Formula; Symmetry; System; Method; Remark; Result
H-transfer step from adsorbed CH₃C(CH₃)CH₃ to the Ru(101̄1) surface, CH₃C(CH₃)CH₃* → CH₃C(CH₂)CH₃* + H*; -; -; RPBE//rev-vdW-DF2; -; activation barrier from the adsorbed reactant 0.07 eV
amorphous TiO2 with 4.1 OH per nm²; -; "reaction Ru(tmm)(CO)3 → Ru(tmm)(CO)2* + CO (Ru(tmm)(CO)3 = tricarbonyl(trimethylenemethane)ruthenium) at a full inhibitor layer of pyridine (bound by pyridine + H* → C5H6N*; 1.4 per nm²), 1.46 nm² cell"; optB88-vdW//r²SCAN+rVV10; "not checked against measurements; an unconfirmed saddle; one patch of a glass that a learned potential made; the reference layer relaxed to a lower form"; "transition-state energy (relative to the separated reactants) 0.81 eV; activation barrier (from the adsorbed state) 1.67 eV; shift of the transition-state energy by the inhibitor (inhibited less uninhibited surface, each at its best site) 0.08 eV"
monoclinic hafnium oxide; P2₁/c; interstitial O (Oᵢ), charge +1, spin 1/2, about C1 symmetry, nucleus: Hf with 7 O at 2.04 to 2.29 Å, 3.58 Å from the atom with the most spin; r²SCAN on HSE06 geometries; -; net spin on the atom (in its Voronoi cell) -0.003 electrons
amorphous InGaZnO_x (In/Ga/Zn molar ratio 2/1/1); -; "O atom (bonded to 1 In and 2 Ga; 2.85 Å from the defect) at an O vacancy (charge 0; the missing O was bonded to 1 In, 1 Ga and 1 Zn; nearest metals Ga at 1.4 Å, In at 1.8 Å, Zn at 2.0 Å, In at 3.6 Å and In at 3.8 Å)"; LAK on r²SCAN geometries; "such values missed their lab check; a learned potential made the glass"; quadrupole coupling C_Q of ¹⁷O 4.56 MHz
clean W(110); -; "reaction SiMe3(OMe) → C4H11OSi* + H* (by C-H scission; SiMe3(OMe) = methoxytrimethylsilane), 1.13 nm² supercell"; RPBE//r²SCAN+rVV10; r2SCAN+rVV10 missed its lab check on barriers; "activation barrier (from the adsorbed state) 0.54 eV; transition-state energy (relative to the separated reactants) 0.98 eV"
single N-for-O substitution in amorphous-phase In₂O₃; -; at an O site with original In–O bond lengths of 2.09, 2.10 and 2.17 Å; hybrid DFT (HSE06); "a learned potential made the glass; not checked against measurements, and a related check on crystals missed; one site in one model"; "reaction energy of filling the O vacancy (negative if favourable) (from ½N2, charge 0 when empty and -1 when filled, Fermi level at the conduction band minimum) 1.31 eV; reaction energy of filling the O vacancy (negative if favourable) (from ½N2, charge +2 when empty and -1 when filled, Fermi level at the conduction band minimum) 2.17 eV"
hcp Ru(0001) / Pmmn Cu3Al(100) junction; -; listed bottom to top, 4:1 surface-cell match, strain ≤ 2.6%, close-packed rows parallel; r²SCAN + Landauer transport; "this method missed its lab check on sharp joins of pure metals; an idealized interface"; "specific resistance 1.31 fΩ m²; mean electron reflection probability (incident from the lower Ru) 72.2 %; mean electron reflection probability (incident from the upper Cu3Al) 53.0 %; Landauer conductance per area 0.4795 ×10¹⁵ S/m²"
Ta(CH3NCH2)(N(CH3)2)4 adsorbed on N-terminated ε-TaN(10-11); -; -; rev-vdW-DF2; some starts fell apart, so it may be short-lived; "shortest bond from adsorbate Ta to surface N 2.10 Å; shortest bond from adsorbate Ta to surface Ta 3.30 Å; shortest bond from adsorbate C to surface Ta 2.31 Å; shortest bond from adsorbate N to surface Ta 2.11 Å; shortest bond from adsorbate H to surface Ta 2.18 Å; longest Ta-N bond length within the adsorbate 2.56 Å"